Computed values

According to v2-sregTM, Rb2ZnCl4 (I4/mmm) has a hole eff. mass (directional harmonic avg.) of 0.930 m0.
At the r2SCAN level, ScNbSe4 (C2/m) shows a hole eff. mass (directional harmonic avg.) of 0.764 m0.
At the LDA level, triclinic Mg3 S4 Te1 Zn2 (P1, triclinic) shows a hole eff. mass (directional harmonic avg.) of 0.493 m0 and an E$_{mix}$ (ref. Zn$_{5}$S$_{4}$Te and Mg$_{5}$S$_{4}$Te, both I$\bar{4}$) of 23.57 meV/atom.
According to r2SCAN, monoclinic Pb3 S1 Se2 (C2/c, monoclinic) (remark: doubtful) has a hole eff. mass (directional harmonic avg.) of 0.141 m0.
According to r2SCAN+D3(BJ), orthorhombic Ag3 S2 Se2 V1 (Cmm2, orthorhombic) has a hole eff. mass (directional harmonic avg.) of 0.681 m0.
At the MS-B86bl level, monoclinic Bi1 Pb2 Sb1 Se5 (Cm, monoclinic) (remark: doubtful) shows a hole eff. mass (directional harmonic avg.) of 0.196 m0.
According to r2SCAN, rhombohedral Br6 I1 Na1 (R$\bar{3}$, rhombohedral) (remark: doubtful) has a hole eff. mass (directional harmonic avg.) of 3.933 m0.
At the r2SCAN level, rhombohedral Cl1 S3 Tl1 (R3m, rhombohedral) (remark: doubtful) shows a hole eff. mass (directional harmonic avg.) of 2.792 m0.
At the r2SCAN level, hexagonal C1 In1 O1 Sc1 (P6$_{3}$mc, hexagonal) shows a hole eff. mass (directional harmonic avg.) of 0.624 m0.
At the r2SCAN+rVV10 level, Mg2LaNbO6 (I4/m) (remark: doubtful) shows a hole eff. mass (directional harmonic avg.) of 1.368 m0.
At the r2SCAN level, rhombohedral Ag2 Ba1 Cl6 Ge1 (R3, rhombohedral) (remark: doubtful) shows a hole eff. mass (directional harmonic avg.) of 1.772 m0.
According to HSE06, orthorhombic ordered Ga$_{0.2}$In$_{0.8}$As (Imm2, orthorhombic) has a hole eff. mass (directional harmonic avg.) of 0.070 m0.
At the PBEsol level, tetragonal Ag1 F8 La1 Mg2 (I4/mmm, tetragonal) shows a hole eff. mass (directional harmonic avg.) of 6.168 m0.
According to EV93, BaSrTiS4 (P21/m) (remark: doubtful) has a hole eff. mass (directional harmonic avg.) of 1.117 m0.
At the r2SCAN+rVV10 level, orthorhombic Fr1 H1 Pt1 (Cmcm, orthorhombic) (remark: doubtful) shows a hole eff. mass (directional harmonic avg.) of 0.681 m0.
At the r2SCAN+SOC level, orthorhombic F7 In1 Lu1 Sc1 (Amm2, orthorhombic) shows a hole eff. mass (directional harmonic avg.) of 3.364 m0.
At the LDA+U level, Pb2ZnO2Br2 (C2/m) shows a hole eff. mass (directional harmonic avg.) of 0.896 m0.
At the TASK level, hexagonal Ba1 C1 Cd1 F2 O3 (P6$_{3}$/m, hexagonal) (remark: doubtful) shows a hole eff. mass (directional harmonic avg.) of 2.414 m0.
At the HLE17 level, InS3 (P1) shows a hole eff. mass (directional harmonic avg.) of 2.093 m0.
According to optB88-vdW, monoclinic Ca1 F1 O1 (C2/m, monoclinic) (remark: doubtful) has a hole eff. mass (directional harmonic avg.) of 8.422 m0.
According to r2SCAN+rVV10, monoclinic Ca1 Cs2 S1 Se3 Zn2 (Cm, monoclinic) (remark: doubtful) has a hole eff. mass (directional harmonic avg.) of 0.710 m0.
At the r2SCAN level, orthorhombic ordered Ga$_{0.5}$Al$_{0.5}$Sb (Pmc2$_{1}$, orthorhombic) shows a hole eff. mass (directional harmonic avg.) of 0.161 m0.
According to optB86b-vdW, monoclinic Ge4 O9 Sn1 (C2, monoclinic) (remark: doubtful) has a hole eff. mass (directional harmonic avg.) of 2.517 m0.
According to TASK, rhombohedral Br6 K1 Na1 Pb1 Sn1 (R3, rhombohedral) has a hole eff. mass (directional harmonic avg.) of 0.549 m0.